Simulation summary

## La2Co3RuGe4 (P-4m2), neutral Co vacancy (site 2 of 3), 30-atom cell
DFT (PBEsol) results
remark: doubtful
total magnetization of the cell: 0.972 μB

## Rb4MnBr6 (R-3c), neutral H interstitial, 44-atom cell
DFT (PBEsol) results
total magnetization of the cell: 19 μB
largest local magnetic moment (spin contribution): 4.496 μB

## FrRuF6 (R-3m), neutral Cu interstitial, 24-atom cell
DFT (r2SCAN) results
total magnetization of the cell: 8 μB
largest local magnetic moment (spin contribution): 1.824 μB

## rhombohedral HfGe4SiN8 (R3m), neutral vacant Ge site (Va_{Ge}) (6-fold site), 28 atoms/cell
DFT (r2SCAN) results
total magnetization of the cell: 1.922 μB
largest local magnetic moment (spin contribution): 0.555 μB

## rhombohedral Ba4NiO6 (R-3c), neutral interstitial Ni (Ni_{i}), 44 atoms/cell
LDA+U results
total magnetization of the cell: 4 μB
largest local magnetic moment (spin contribution): 1.501 μB

## MoO3-II (P21/m), Mg substituting for Mo, 1 in 8
DFT (r2SCAN) results
total magnetization of the cell: 2 μB
largest local magnetic moment (spin contribution): 0.710 μB

## FeCo2Ga (Fm-3m), Au substituting for Fe, 1 in 8
AM05 results
remark: doubtful
total magnetization of the cell: 37.22 μB

## rhombohedral silver fulminate (AgNCO), substitutional As on the C site (As_{C}), sublattice concentration 1/6
DFT (r2SCAN) results
total magnetization of the cell: 1 μB
largest local magnetic moment (spin contribution): 0.370 μB

## triclinic ordered GaP0.875As0.125 (P1), neutral vacant Ga site (Va_{Ga}) (site 5 of 8), 32 atoms/cell
DFT (r2SCAN) results
remark: doubtful: the moment doesn't fit the electron count, so bands are partly filled on this k-mesh
total magnetization of the cell: 0.556 μB
largest local magnetic moment (spin contribution): 0.332 μB

## BaHfN2 (P4/nmm), Si substituting for N (6-fold site), 1 in 16
DFT (LDA) results
remark: doubtful: the moment doesn't fit the electron count, so bands are partly filled on this k-mesh
total magnetization of the cell: 0.556 μB
largest local magnetic moment (spin contribution): 0.103 μB

## orthorhombic Cd6SSe2Te3 (C222), substitutional Sb on the Se site (Sb_{Se}), sublattice concentration 1/4
DFT (r2SCAN) results
remark: doubtful
total magnetization of the cell: 0.184 μB
largest local magnetic moment (spin contribution): 0.059 μB

## trigonal ordered Rb1.5Na0.5BeF4 (P-3m1), substitutional Li on the Be site (Li_{Be}), 12.5% Li doping
TASK results
total magnetization of the cell: 1.007 μB
largest local magnetic moment (spin contribution): 0.546 μB

## chalcopyrite zinc germanium arsenide, substitutional Fe on the Ge site (Fe_{Ge}), sublattice concentration 1/8
DFT (PBEsol) results
remark: doubtful: the moment doesn't fit the electron count, so bands are partly filled on this k-mesh
total magnetization of the cell: 1.839 μB
largest local magnetic moment (spin contribution): 1.658 μB

## triclinic ordered InP0.75Sb0.25 (P1), neutral vacant P site (Va_{P}) (site 1 of 3), 32 atoms/cell
DFT (PBEsol) results
remark: doubtful: the moment doesn't fit the electron count, so bands are partly filled on this k-mesh
total magnetization of the cell: 0.512 μB
largest local magnetic moment (spin contribution): 0.045 μB

## CdGa2SiO6 (P-3m1), neutral Ga-on-Si antisite, 40-atom cell
DFT (PBEsol) results
remark: doubtful
total magnetization of the cell: 0.903 μB

## wurtzite InAs (P63mc), Cr substituting for In, 1 in 18
DFT (r2SCAN) results
total magnetization of the cell: 2.996 μB
largest local magnetic moment (spin contribution): 3.204 μB

## rhombohedral Ba2La2ZnW2O12 (R-3), neutral vacant La site (Va_{La}), 38 atoms/cell
DFT (r2SCAN) results
total magnetization of the cell: 3 μB
largest local magnetic moment (spin contribution): 0.758 μB

## orthorhombic MgGeN2 (Pna21), Mn substituting for Mg, 1 in 8
DFT (PBEsol) results
total magnetization of the cell: 5 μB
largest local magnetic moment (spin contribution): 3.931 μB

## Ruddlesden-Popper Sr3Mn2O7, neutral vacant Mn site (Va_{Mn}), 48 atoms/cell
r2SCAN+rVV10 results
remark: not the ground state
total magnetization of the cell: 17 μB
largest local magnetic moment (spin contribution): 2.551 μB

## tetragonal CuBO2 (I-42d), substitutional Pb on the B site (Pb_{B}), sublattice concentration 1/10
PBEsol+U results
total magnetization of the cell: 1 μB
largest local magnetic moment (spin contribution): 0.372 μB

## orthorhombic KHS (potassium bisulfide) (Cmcm), substitutional As on the S site (As_{S}), sublattice concentration 1/8
SCAN results
total magnetization of the cell: 1 μB
largest local magnetic moment (spin contribution): 0.369 μB

## monoclinic K2CdCl4 (C2/m), substitutional Se on the Cl site (Se_{Cl}) (next to 2 Cd), sublattice concentration 1/16
rev-vdW-DF2 results
total magnetization of the cell: 1 μB
largest local magnetic moment (spin contribution): 0.486 μB

## rhombohedral Cd2Zn5S6Se (R3m), neutral vacant Zn site (Va_{Zn}) (site 2 of 5), 42 atoms/cell
DFT (LDA) results
remark: doubtful: the moment doesn't fit the electron count, so bands are partly filled on this k-mesh
total magnetization of the cell: 1.177 μB
largest local magnetic moment (spin contribution): 0.280 μB

## orthorhombic ordered Rb0.5Li0.5Cl (Cmcm), neutral vacant Li site (Va_{Li}), 48 atoms/cell
r2SCAN+D3(BJ) results
total magnetization of the cell: 1 μB
largest local magnetic moment (spin contribution): 0.424 μB